According to DFT-HSE06, a film, in (10-10) orientation, of GaCo3Mg2 (about 8 Å thick (on the ordered crystal's own axes)) has a DOS near E_F (about ±0.2 eV) of 0.316 states/eV per atom, a spin polarisation of the electronic states near the Fermi level of 8.84 % and a largest local spin magnetic moment μ_spin of 1.960 μB. According to r²SCAN+D3(BJ), a sheet of MnS6F2 (C2/m) (2 layers) (remark: not the ground state) has an IP of 5.5 eV. At the DFT-HSE06 level, a (100) film of Ca2CuFeO3S (about 8 Å thick, with Co for the outermost Fe) (remark: doubtful) shows a DOS near E_F (about ±0.2 eV) of 0.079 states/eV per atom. At the MGGAC level, a film, in (10-10) orientation, of RhNaRb2Br6 (about 13 Å thick (on the ordered crystal's own axes), with Tl for the outermost Rb) shows an electron affinity of 4.3 eV. According to DFT-r2SCAN, Ru6Y4SiGe9 (P1) (middle pair) (remark: doubtful: the reference from which the result counts may be unsound) has an energy of the pair relative to the two isolated defects of -0.043 eV. According to DFT (LDA), W3TeO12 (R-3) has a calculated energy band gap of 1.9 eV. According to DFT-HSE06, TiVC2 (P63/mmc) has a calculated energy band gap of 0.0 eV. At the HISS level, AlCe3C (Pm-3m) shows a DOS near E_F (about ±0.4 eV) of 0.450 states/eV per atom, a spin polarisation of the electronic states near the Fermi level of 1.07 % and a largest local spin magnetic moment μ_spin of 0.934 μB. At the DFT-r2SCAN level, a neutral Lu-on-Al antisite (12-fold site) in LuCr4Al8 (I4/mmm) (26-atom cell) (remark: doubtful: the cells may be in different spin or electronic states, so their differences needn't come from the stated change) shows a DOS near E_F (about ±0.4 eV) of 0.521 states/eV per atom, a spin polarisation of the electronic states near the Fermi level of -0.31 %, a total magnetic moment per cell of 0.115 μB and a largest local spin magnetic moment μ_spin of 2.629 μB. According to DFT-r2SCAN, a neutral helium interstitial (He_i) in Ir12Hf3Sc (P4/mmm) (32-atom cell) has a maximum host-atom displacement Δr_max of 0.133 angstrom. According to DFT-PBEsol, GaYb (Pm-3m) (remark: doubtful: two programs disagree under PBEsol) has a ΔE_f of -0.6 eV/atom. According to MACE-MPA-0 (machine-learned potential), IrAlO4 (Cmmm) has a Hill-averaged shear modulus G_H of 61.96 GPa, a Young's modulus (Voigt–Reuss–Hill average) of 166.1 GPa, a Poisson's ratio (Voigt–Reuss–Hill average) of 0.340, a longitudinal sound velocity v_l (polycrystalline) of 5.760 km s⁻¹, a polycrystalline transverse sound velocity of 2.834 km s⁻¹ and a Θ_D (elastic) of 437.4 K.